First-principles data

According to r2SCAN+rVV10, orthorhombic Al5BiP4 (space group Pmm2) has a total magnetic moment per atom of 0.00 μ_B/atom.
According to r2SCAN+rVV10, KTlGe2Te3 (space group P213) has a formation enthalpy of -0.33 eV/atom.
At the r2SCAN level, rhombohedral NaAl2Sb2O6F (space group R32) shows a V/N of 16.0 Å3/atom.
At the r2SCAN level, Ti3TaFe2Ru6Ge4 (space group R-3m) shows a total magnetic moment per atom of 0.00 μ_B/atom.
According to r2SCAN+rVV10, the trigonal Bi2Mg8Te5(0001) surface (space group P3m1) (remark: may be polar) has a surface formation energy of 0.48 J/m^2.
According to r2SCAN, monoclinic Ti2RuO6 (space group P21/c) has a total magnetic moment per atom of 0.00 μ_B/atom.
At the r2SCAN+rVV10 level, orthorhombic MgAl2SiN4 (space group Pmn21) shows a total magnetic moment per atom of 0.00 μ_B/atom.
According to PBEsol, the tetragonal CoBe3O(1 0 1) surface (space group P-4m2) (without spin polarization) (remark: perhaps lowered by a distortion) has a surface formation energy of 2.35 J/m^2.
At the r2SCAN level, the tetragonal FeGa2Ge(1 1 0) surface (space group P42nm) (without spin polarization) shows a surface formation energy of 1.24 J/m^2.
According to HSE06, monoclinic Ag2CdGeTe2Se2 (space group C2) has a computed VBM–CBM gap of 0.79 eV.
At the r2SCAN+U level, Ba4Mo2TcO12 (space group R-3m) shows a V/N of 14.4 Å3/atom.
According to r2SCAN, rhombohedral MgNi3S4 (space group R-3m) has a G of 55 GPa and a Young's modulus (Y) of 141 GPa.
At the r2SCAN+rVV10 level, monoclinic Sb2SiSe5 (space group P21/c) shows a V/N of 27.6 Å3/atom.
According to r2SCAN+rVV10, monoclinic NiZnAsBr (space group Pm) has a computed VBM–CBM gap of 0.00 eV.
According to r2SCAN, cubic ScHfMnBe (space group F-43m) has a formation enthalpy of 0.06 eV/atom.
According to r2SCAN, the cubic TiMnFeAl(2 1 0) surface (space group F-43m) has an E_vac − EF of 3.99 eV.